Simulation summary

* amorphous InGaZnO4 (cooled at 270 K/ps), O atom (bonded to 1 In, 1 Ga and 1 Zn at 1.80 to 2.18 Å), defect-free, quenched sample 2: DFT (r2SCAN) (remark: such values missed their lab check; a learned potential made the glass) nuclear quadrupole coupling constant C_Q of ¹⁷O 4.76 MHz, EFG tensor asymmetry 0.72
* amorphous In-Ga-Zn oxide (In:Ga:Zn = 5:1:6), O atom (bonded to 2 In and 2 Zn; 2.92 Å from the defect) at interstitial H (charge -1; as a hydroxyl; nearest metals Zn at 2.3 Å, Zn at 2.3 Å, Zn at 2.5 Å, In at 2.6 Å and Ga at 2.7 Å): HSE06 on r2SCAN geometries (remark: such values missed their lab check; a learned potential made the glass; it may ionize in a larger cell; metals trap two of the electrons, and in HSE06 such forms are almost never as stable as charge +1; includes a lasting rearrangement of the glass; the sign means little, as η is near 1) nuclear quadrupole coupling constant C_Q of ¹⁷O 4.37 MHz
* a-InGaZnO (In:Ga:Zn = 1:3:2), O atom (bonded to 2 Ga and 2 Zn; 3.95 Å from the defect) at an O vacancy holding two H (charge 0; as two H on metals; the missing O was bonded to 1 In, 1 Ga and 2 Zn; nearest metals Zn at 1.7 Å, Ga at 1.9 Å, Zn at 2.3 Å, In at 2.4 Å and Zn at 3.5 Å): HSE06 on r2SCAN geometries (remark: such values missed their lab check; a learned potential made the glass) nuclear quadrupole coupling constant C_Q of ¹⁷O 1.24 MHz
* amorphous ternary oxide containing indium and gallium in a mole ratio of 3 to 1, O atom (bonded to 3 In; 2.70 Å from the defect) at an O vacancy holding one H (charge +1; as H on metal; the missing O was bonded to 4 In; nearest metals In at 2.1 Å, In at 2.2 Å, In at 2.3 Å, In at 3.0 Å and Ga at 3.3 Å): HSE06 on r2SCAN geometries (remark: such values missed their lab check; a learned potential made the glass) nuclear quadrupole coupling constant C_Q of ¹⁷O 5.32 MHz
* amorphous ternary oxide containing indium and gallium in a mole ratio of 2 to 1, O atom (bonded to 3 In at 2.09 to 2.15 Å), pristine, quenched model 1: LAK on r2SCAN geometries (remark: such values missed their lab check; a learned potential made the glass) nuclear quadrupole coupling constant C_Q of ¹⁷O 4.70 MHz
* a-InGaZnO (In:Ga:Zn = 3:1:2), O atom (bonded to 2 In and 2 Zn; 2.94 Å from the defect) at interstitial H (charge -1; as H on metal; nearest metals In at 1.7 Å, Zn at 2.4 Å, Zn at 2.4 Å, Zn at 2.5 Å and In at 2.8 Å): LAK on r2SCAN geometries (remark: such values missed their lab check; a learned potential made the glass; usually not the lowest form at this charge) nuclear quadrupole coupling constant C_Q of ¹⁷O 1.33 MHz
* amorphous In-Zn oxide (In:Zn = 1:3), O atom (bonded to 1 In and 3 Zn; 3.09 Å from the defect) at an O vacancy holding one H (charge +1; as H on metal; the missing O was bonded to 1 In and 3 Zn; nearest metals Zn at 1.7 Å, In at 2.1 Å, Zn at 2.2 Å, Zn at 2.5 Å and Zn at 3.1 Å): HSE06 on r2SCAN geometries (remark: such values missed their lab check; a learned potential made the glass) nuclear quadrupole coupling constant C_Q of ¹⁷O 2.26 MHz
* amorphous In-Zn oxide (In:Zn = 2:1), O atom (bonded to 4 In; 2.81 Å from the defect) at interstitial H (charge -1; as a hydroxyl; nearest metals In at 2.5 Å, Zn at 2.6 Å, In at 2.7 Å, In at 2.9 Å and In at 2.9 Å): DFT (r2SCAN) (remark: such values missed their lab check; a learned potential made the glass; it may ionize in a larger cell; metals trap two of the electrons, and in HSE06 such forms are almost never as stable as charge +1; includes a lasting rearrangement of the glass) nuclear quadrupole coupling constant C_Q of ¹⁷O 2.00 MHz, EFG tensor asymmetry 0.74
* a-InGaZnO (In:Ga:Zn = 1:2:1), O atom (bonded to 1 In and 2 Ga; 3.27 Å from the defect) at an O vacancy (charge 0; the missing O was bonded to 2 Ga and 1 Zn; nearest metals Zn at 1.6 Å, Ga at 1.6 Å, Ga at 1.6 Å, Ga at 3.1 Å and Ga at 3.3 Å): DFT (r2SCAN) (remark: such values missed their lab check; a learned potential made the glass) nuclear quadrupole coupling constant C_Q of ¹⁷O 4.29 MHz, EFG tensor asymmetry 0.57
* a-InGaZnO (In:Ga:Zn = 10:1:1), O atom (bonded to 4 In; 3.07 Å from the defect) at interstitial H (charge -1; as H on metal; nearest metals In at 1.8 Å, In at 2.1 Å, In at 2.9 Å, In at 2.9 Å and In at 3.2 Å): LAK on r2SCAN geometries (remark: such values missed their lab check; a learned potential made the glass; usually not the lowest form at this charge) nuclear quadrupole coupling constant C_Q of ¹⁷O -1.69 MHz
* amorphous In-Zn oxide (In:Zn = 1:5), O atom (neighbours Zn at 1.89 Å (which has 3 O), Zn at 1.94 Å (3 O), Zn at 1.99 Å (4 O), In at 2.23 Å (6 O); 3.45 Å from the defect) at an O vacancy (charge +2; the missing O was bonded to 4 Zn; nearest metals Zn at 2.1 Å, Zn at 2.5 Å, Zn at 2.6 Å, Zn at 2.7 Å and Zn at 3.7 Å): DFT (r2SCAN) (remark: such values missed their lab check; a learned potential made the glass; includes a lasting rearrangement of the glass) nuclear quadrupole coupling constant C_Q of ¹⁷O 2.71 MHz, EFG tensor asymmetry 0.36
* amorphous In-Ga-Zn oxide (In:Ga:Zn = 4:2:3), O atom (bonded to 2 In, 1 Ga and 1 Zn at 1.93 to 2.18 Å), defect-free, quenched sample 6: HSE06 on r2SCAN geometries (remark: such values missed their lab check; a learned potential made the glass) nuclear quadrupole coupling constant C_Q of ¹⁷O 3.54 MHz
* a-InGaZnO (In:Ga:Zn = 2:1:1), O atom (bonded to 3 In and 1 Ga; 3.33 Å from the defect) at interstitial H (charge +1; as a hydroxyl; nearest metals Ga at 2.5 Å, In at 2.6 Å, In at 2.6 Å, Zn at 2.8 Å and In at 2.9 Å): LAK on r2SCAN geometries (remark: such values missed their lab check; a learned potential made the glass; the sign means little, as η is near 1) nuclear quadrupole coupling constant C_Q of ¹⁷O 2.02 MHz
* a-InGaZnO (In:Ga:Zn = 2:1:2), O atom (bonded to 1 In, 1 Ga and 2 Zn; to 1 In, 1 Ga and 1 Zn without the defect; 3.52 Å from the defect) at interstitial H (charge +1; as a hydroxyl; nearest metals Ga at 2.3 Å, Ga at 2.5 Å, Zn at 2.7 Å, Ga at 3.3 Å and In at 3.3 Å): HSE06 on r2SCAN geometries (remark: such values missed their lab check; a learned potential made the glass; includes a lasting rearrangement of the glass) nuclear quadrupole coupling constant C_Q of ¹⁷O -2.41 MHz
* amorphous ternary oxide containing gallium and zinc in a mole ratio of 1 to 1, O atom (bonded to 2 Ga and 1 Zn; 2.57 Å from the defect) at an O vacancy (charge 0; the missing O was bonded to 2 Ga and 2 Zn; nearest metals Zn at 1.7 Å, Ga at 1.8 Å, Ga at 1.8 Å, Zn at 2.6 Å and Zn at 3.1 Å): LAK on r2SCAN geometries (remark: such values missed their lab check; a learned potential made the glass) nuclear quadrupole coupling constant C_Q of ¹⁷O 5.58 MHz
* a-InGaZnO (In:Ga:Zn = 1:3:6), O atom (bonded to 1 In, 1 Ga and 1 Zn; 3.62 Å from the defect) at interstitial H (charge -1; as a hydroxyl; nearest metals Ga at 2.4 Å, Zn at 2.6 Å, In at 2.7 Å, In at 2.7 Å and Zn at 3.0 Å): LAK on r2SCAN geometries (remark: such values missed their lab check; a learned potential made the glass; metals trap two of the electrons, and in HSE06 such forms are almost never as stable as charge +1) nuclear quadrupole coupling constant C_Q of ¹⁷O 3.40 MHz